Crystal, Space group, Case, Theory, Result
Au5In2Sb2, P-3m1, "(11-20) surface, 8.2 Å film", r2SCAN+rVV10, density of states within about 0.2 eV of the Fermi level 0.398 states/eV per atom
monoclinic NiS8Zr4, C2/m, -, PBEsol, lattice constant a 11.34 Å; lattice constant b 7.141 Å; lattice constant c 8.356 Å; density 4.530 g/cm³; mean distance to the nearest neighbour 2.450 Å; β of the conventional cell 132.6 °
NiAgS4, P2/c, "neutral S-on-Ni antisite, 24-atom cell, from the pure elements", MACE-MPA-0 (machine-learned potential), formation energy 1.6 eV
tetragonal Ag4As2Ba(001) slab, P4_2/mnm, d_slab = 4.3 Å, HISS, ionization potential 3.3 eV